First-principles data

compound & symmetry & theory & result & observed \\
\hline
monoclinic AlIn3Ga4As6Sb2 & Pm, No. 6 & r2SCAN meta-GGA & theoretical density 5.277 g/cc; ⟨d_NN⟩ 2.534 Å; cell parameter a 7.291 Å; cell length b 4.210 Å; c-axis length 13.98 Å; β angle of the conventional unit cell 100.0 deg & - \\
rhombohedral Al2SiSe & R-3m, No. 166 & r2SCAN meta-GGA & theoretical density 3.624 g/cc; ⟨d_NN⟩ 2.605 Å; cell parameter a 3.667 Å; c-axis length 19.01 Å; Al-site bond length averaged over the 6 nearest neighbours 2.646 Å & - \\
trigonal WHfSi3C5 & P3m1, No. 156 & r2SCAN meta-GGA & theoretical density 7.051 g/cc; ⟨d_NN⟩ 1.937 Å; cell parameter a 3.171 Å; c-axis length 13.70 Å; Hf-site bond length averaged over the 4 nearest neighbours 2.117 Å & - \\
orthorhombic NbAl3 & Pmm2, No. 25 & r2SCAN meta-GGA & theoretical density 4.459 g/cc; ⟨d_NN⟩ 2.801 Å; cell parameter a 2.801 Å; cell length b 4.693 Å; c-axis length 4.926 Å; shortest interatomic distance involving Al 2.801 Å & NbAl3 (tetragonal, I4/mmm): density = 4.46 g/cm³ (theoretical density) \\
C7H5AtO2 & P21 & HSE06+D3 & theoretical density 2.976 g/cc; ⟨d_NN⟩ 1.205 Å; cell parameter a 4.294 Å; cell length b 5.869 Å; c-axis length 14.69 Å; β angle of the conventional unit cell 93.05 deg & - \\
rhombohedral Nb2Co3Ag2 & R3m, No. 160 & r2SCAN meta-GGA & theoretical density 9.108 g/cc; ⟨d_NN⟩ 2.742 Å; cell parameter a 2.752 Å; c-axis length 48.24 Å; Nb-site bond length averaged over the 12 nearest neighbours 2.784 Å & - \\
monoclinic CaO6I2 & C2/c, No. 15 & r2SCAN meta-GGA & theoretical density 4.568 g/cc; ⟨d_NN⟩ 1.892 Å; cell parameter a 11.89 Å; cell length b 7.881 Å; c-axis length 7.592 Å; β angle of the conventional unit cell 127.2 deg & CaO6I2 (monoclinic, P21/c): density = 4.52 g/cm³ (298 K) \\
trigonal HgZn5Te6 & P3m1, No. 156 & r2SCAN meta-GGA & theoretical density 6.035 g/cc; ⟨d_NN⟩ 2.658 Å; cell parameter a 4.372 Å; c-axis length 21.49 Å; Hg-site bond length averaged over the 4 nearest neighbours 2.791 Å & - \\
hexagonal Ti4CdSiC2 & P-6m2, No. 187 & r2SCAN meta-GGA & theoretical density 5.324 g/cc; ⟨d_NN⟩ 2.297 Å; cell parameter a 3.070 Å; c-axis length 13.60 Å; Cd-site bond length averaged over the 12 nearest neighbours 3.058 Å & - \\
orthorhombic Mg4La4BiP3O2 & Amm2, No. 38 & r2SCAN meta-GGA & theoretical density 5.654 g/cc; ⟨d_NN⟩ 2.518 Å; cell parameter a 6.056 Å; cell length b 6.055 Å; c-axis length 15.81 Å; P-site bond length averaged over the 9 nearest neighbours 3.020 Å & - \\
orthorhombic CdSiO3 & Pmma, No. 51 & r²SCAN+rVV10 & theoretical density 5.074 g/cc; ⟨d_NN⟩ 1.737 Å; cell parameter a 9.926 Å; cell length b 2.997 Å; c-axis length 4.148 Å; Cd-site bond length averaged over the 4 nearest neighbours 2.170 Å & CdSiO3 (P21/c): density = 4.928 g/cm³ \\
tetragonal Cs2WCl4I2 & I4/mmm, No. 139 & r2SCAN meta-GGA & theoretical density 4.455 g/cc; ⟨d_NN⟩ 2.776 Å; cell parameter a 7.834 Å; c-axis length 10.27 Å; W-site bond length averaged over the 4 nearest neighbours 2.374 Å & - \\
orthorhombic LaPtAl2 & Cmcm, No. 63 & DFT (PBEsol) & theoretical density 7.604 g/cc; ⟨d_NN⟩ 2.692 Å; cell parameter a 4.269 Å; cell length b 18.20 Å; c-axis length 4.363 Å; first-shell ⟨d⟩ at the Al site 2.555 Å & - \\
orthorhombic Li2HgSiS2Se2 & Ama2, No. 40 & HSE06 hybrid DFT & theoretical density 4.248 g/cc; ⟨d_NN⟩ 2.314 Å; cell parameter a 8.187 Å; cell length b 8.196 Å; c-axis length 10.83 Å & - \\
tetragonal Ba2TaTiO6 & P4/mmm, No. 123 & r2SCAN meta-GGA & theoretical density 7.485 g/cc; ⟨d_NN⟩ 2.170 Å; cell parameter a 4.048 Å; c-axis length 8.116 Å; Ti-site bond length averaged over the 6 nearest neighbours 2.035 Å & - \\
hexagonal Hf4CdC3 & P63/mmc, No. 194 & r2SCAN meta-GGA & theoretical density 11.94 g/cc; ⟨d_NN⟩ 2.365 Å; cell parameter a 3.291 Å; c-axis length 25.57 Å; first-shell ⟨d⟩ at the Hf site 2.300 Å & - \\
V5Se2 & I4/mmm & rVV10 & theoretical density 6.118 g/cc; ⟨d_NN⟩ 2.593 Å; cell parameter a 3.155 Å; c-axis length 22.50 Å; first-shell ⟨d⟩ at the V site 2.783 Å & - \\
Cs2LiScCl6 & Fm-3m & r2SCAN meta-GGA & theoretical density 3.252 g/cc; ⟨d_NN⟩ 2.742 Å; cell parameter a 10.27 Å; Sc-site bond length averaged over the 6 nearest neighbours 2.504 Å & - \\
tetragonal MgSnO3 & P4/mbm, No. 127 & r2SCAN meta-GGA & theoretical density 5.374 g/cc; ⟨d_NN⟩ 2.072 Å; cell parameter a 5.491 Å; c-axis length 3.915 Å; Mg-site bond length averaged over the 8 nearest neighbours 2.534 Å & - \\
rhombohedral Sr2La2CuW2O12 & R-3m, No. 166 & r2SCAN meta-GGA & theoretical density 7.417 g/cc; ⟨d_NN⟩ 2.067 Å; cell parameter a 5.584 Å; c-axis length 26.77 Å; Cu-site bond length averaged over the 6 nearest neighbours 2.024 Å & - \\
monoclinic Sb5BP6 & C2/m, No. 12 & DFT (PBEsol) & theoretical density 5.315 g/cc; ⟨d_NN⟩ 2.428 Å; cell parameter a 22.03 Å; cell length b 3.876 Å; c-axis length 6.128 Å; β angle of the conventional unit cell 105.9 deg & - \\
cubic AsCu3 & Pm-3m, No. 221 & DFT (PBEsol) & theoretical density 8.712 g/cc; ⟨d_NN⟩ 2.616 Å; cell parameter a 3.699 Å; As-site bond length averaged over the 12 nearest neighbours 2.616 Å & AsCu3 (hexagonal): density = 7.85 g/cm³ \\
monoclinic HgZnTe2 & Pm, No. 6 & r2SCAN meta-GGA & theoretical density 6.791 g/cc; ⟨d_NN⟩ 2.694 Å; cell parameter a 7.362 Å; cell length b 8.946 Å; c-axis length 7.739 Å; β angle of the conventional unit cell 90.00 deg & - \\
Fe3Pt2Pd5 & P4/mmm & DFT (PBEsol) & theoretical density 13.07 g/cc; ⟨d_NN⟩ 2.635 Å; cell parameter a 2.696 Å; c-axis length 19.04 Å; Pd-site bond length averaged over the 12 nearest neighbours 2.696 Å & - \\
Nb5Ga6 & Cmmm & r2SCAN meta-GGA & theoretical density 8.132 g/cc; ⟨d_NN⟩ 2.521 Å; cell parameter a 3.829 Å; cell length b 27.11 Å; c-axis length 3.473 Å; first-shell ⟨d⟩ at the Nb site 2.991 Å & - \\
tetragonal SrFeSn2Ge & I4mm, No. 107 & r2SCAN meta-GGA & theoretical density 6.352 g/cc; ⟨d_NN⟩ 2.637 Å; cell parameter a 4.701 Å; c-axis length 10.73 Å; Fe-site bond length averaged over the 5 nearest neighbours 2.530 Å & - \\
SrB2PbS6 & R-3 & r2SCAN meta-GGA & theoretical density 3.528 g/cc; ⟨d_NN⟩ 2.014 Å; cell parameter a 6.232 Å; c-axis length 21.36 Å; first-shell ⟨d⟩ at the S site 1.804 Å & - \\
monoclinic As2STe2 & P2/m, No. 10 & r²SCAN+D3(BJ) & theoretical density 5.695 g/cc; ⟨d_NN⟩ 2.630 Å; cell parameter a 6.704 Å; cell length b 3.915 Å; c-axis length 9.873 Å; β angle of the conventional unit cell 100.4 deg & - \\
Li2InICl2 & I-42m & HSE06 hybrid DFT & theoretical density 3.319 g/cc; ⟨d_NN⟩ 2.616 Å; cell parameter a 5.776 Å; c-axis length 19.59 Å; In-site bond length averaged over the 8 nearest neighbours 3.553 Å & - \\
monoclinic BiInO3 & P2/m, No. 10 & DFT (PBEsol) & theoretical density 6.600 g/cc; ⟨d_NN⟩ 2.049 Å; cell parameter a 6.284 Å; cell length b 3.507 Å; c-axis length 8.616 Å; β angle of the conventional unit cell 99.83 deg & - \\
monoclinic BaOCl & C2/m, No. 12 & r2SCAN meta-GGA & theoretical density 2.839 g/cc; ⟨d_NN⟩ 2.369 Å; cell parameter a 7.673 Å; cell length b 7.762 Å; c-axis length 7.592 Å; β angle of the conventional unit cell 102.4 deg & - \\
rhombohedral NiPbCl6 & R-3, No. 148 & r2SCAN meta-GGA & theoretical density 4.113 g/cc; ⟨d_NN⟩ 2.316 Å; cell parameter a 6.190 Å; c-axis length 17.47 Å; Cl-site bond length averaged over the 2 nearest neighbours 2.571 Å & - \\